DFT results

compound & symmetry & case & method & remark & result & measured \\
\hline
tetragonal Mn$_{2}$Co$_{2}$CuSb$_{2}$ & P$\bar{4}$m2, no. 115 & - & r²SCAN & - & incompressibility 109 GPa & - \\
monoclinic CsRbC$_{2}$O$_{4}$ & P2$_{1}$/c, no. 14 & (1 0 2) slab & r2SCAN+rVV10 & - & surface energy γ 0.3 J/m² & - \\
HgZn6O7 & R3 & - & r2SCAN, for one domain at 0 K & - & absolute value of the piezoelectric charge constant d$_{33}$ along the c axis 12.1 pC/N & - \\
tetragonal Zr$_{2}$SiAs$_{3}$ & P$\bar{4}$m2, no. 115 & - & r²SCAN & - & incompressibility 120 GPa & - \\
trigonal CeSc$_{2}$In$_{9}$(BO$_{3}$)$_{12}$ & P3, no. 143 & - & HSE & - & calculated band-gap energy (incl. SOC) 2.65 eV & - \\
tetragonal Cu$_{3}$O & I$\bar{4}$m2, no. 119 & - & r²SCAN & - & G 19 GPa; elastic modulus 53 GPa & - \\
Ag16PbMg7Ge8Se32 & P1 & (101) surface & r²SCAN & may be polar & surface energy γ 0.4 J/m² & - \\
triclinic (NH$_{4}$)$_{3}$RbSn$_{4}$Cl$_{12}$ & P1, no. 1 & - & HSE & - & calculated electronic band gap 4.0 eV & - \\
Cs2Hf2O5 & C2/m & - & r2SCAN+rVV10 & - & E$_{form}$ -3.1 eV atom⁻¹ & - \\
BiNiO3 & P-1 & - & r2SCAN+U & - & G 66 GPa; elastic modulus 170 GPa & - \\
rhombohedral La$_{5}$Ni$_{3}$Ga$_{2}$Si$_{3}$BrF & R3m, no. 160 & - & r²SCAN & - & atomic volume 22 Å3/atom & - \\
triclinic Bi$_{5}$Mo$_{2}$O$_{11}$Cl$_{5}$ & P$\bar{1}$, no. 2 & - & r2SCAN+D4 & - & G 30 GPa; elastic modulus 74 GPa & - \\
trigonal PbO$_{2}$ & P$\bar{3}$m1, no. 164 & - & r²SCAN & - & E$_{form}$ -0.8 eV atom⁻¹ & PbO2 (P42/mnm): formation enthalpy -276.65 kJ/mol (298 K) \\
fluorite CdF2 & Fm-3m & - & r²SCAN & - & incompressibility 113 GPa & bulk modulus 105.4 GPa (fluorite, 295 K, adiabatic, ultrasonic pulse) \\
orthorhombic Zn$_{2}$Ta$_{2}$NF$_{11}$ & Cmme, no. 67 & - & HSE & - & calculated minimum direct band gap 5.09 eV; calculated band-gap energy (incl. SOC) 5.01 eV; crystal density 4.73 g/cc; formation energy ΔE$_{cp}$ relative to the most competing phases 32 meV/atom & - \\
tetragonal Ca$_{2}$CuAlO$_{3}$S & P4/nmm, no. 129 & - & HSE & - & calculated electronic band gap 3.2 eV & - \\
orthorhombic NiAl$_{2}$O$_{4}$ & Imma, no. 74 & - & r2SCAN+U & - & calculated electronic band gap 4.0 eV & NiAl2O4 (spinel, Fd-3m): optical gap 3.34 eV (ceramic, 298 K, direct-transition plot, UV-Vis absorption) \\
orthorhombic Na$_{2}$AgSb & Cmcm, no. 63 & - & r2SCAN+rVV10 & - & E$_{form}$ -0.4 eV atom⁻¹ & - \\
Cu5S3 & C2/m & (201) surface & GGA-PBEsol & - & E$_{vac}$ − E$_{F}$ 5.4 eV & - \\
tetragonal FeNiGa$_{4}$ & P4/mmm, no. 123 & - & r2SCAN+rVV10 & - & crystal density 7.29 g/cc; formation energy ΔE$_{cp}$ relative to the most competing phases 52 meV/atom; cohesive energy 3.86 eV atom⁻¹; DOS(E$_{F}$) 0.40 per eV per atom & - \\
trigonal Zr$_{27}$O$_{11}$ & P321, no. 150 & - & r²SCAN & - & incompressibility 148 GPa & - \\
monoclinic Ba$_{3}$GaN$_{3}$ & C2/m, no. 12 & (1 0 0) slab & r²SCAN & - & surface energy γ 0.6 J/m² & - \\
tetragonal Rb$_{2}$Na$_{4}$Ba$_{6}$Sr$_{3}$Te$_{12}$ & P4/mmm, no. 123 & (0 0 1) slab & HSE06, as a correction to r2SCAN+rVV10 & from the mean of two faces 1.6 eV apart & IP (HSE06, most stable facet) 3.89 eV; depth of the HSE06 conduction band minimum below the vacuum level 1.62 eV & - \\
tetragonal Sr$_{2}$Sc$_{7}$Hf$_{2}$In$_{3}$C$_{3}$O$_{2}$ & P4mm, no. 99 & (0 0 1) slab & r²SCAN & - & surface energy γ 0.4 J/m² & - \\
trigonal Zr$_{2}$O$_{2}$Te & P$\bar{3}$m1, no. 164 & - & r²SCAN & - & G 26 GPa; elastic modulus 73 GPa & - \\
rhombohedral BS & R3m, no. 160 & - & HSE06+D3 & - & net spin moment 0.0 μB per atom & - \\
trigonal InAlTeO$_{6}$ & P312, no. 149 & - & r²SCAN & - & ion-clamped dielectric constant (r²SCAN) 3.74 & - \\
rhombohedral Sc$_{2}$Sn$_{3}$Br$_{12}$ & R3c, no. 161 & - & HSE & - & calculated minimum direct band gap 3.55 eV; calculated band-gap energy (incl. SOC) 3.36 eV & - \\
LuW2SiS7 & P312 & - & HSE06+D3 & - & calculated minimum direct band gap 1.48 eV; calculated band-gap energy (incl. SOC) 1.21 eV; crystal density 6.07 g/cc; formation energy ΔE$_{cp}$ relative to the most competing phases 58 meV/atom & - \\
orthorhombic GeB$_{2}$O$_{4}$ & Pna2$_{1}$, no. 33 & - & r²SCAN & - & G 88 GPa; elastic modulus 207 GPa & - \\
monoclinic Cs$_{4}$TeO$_{5}$ & C2, no. 5 & - & r²SCAN & - & net spin moment 0.0 μB per atom & - \\
trigonal In$_{12}$Ga$_{11}$Ge$_{2}$P$_{23}$ & P3m1, no. 156 & - & r2SCANh & - & crystal density 4.51 g/cc; formation energy ΔE$_{cp}$ relative to the most competing phases 80 meV/atom & - \\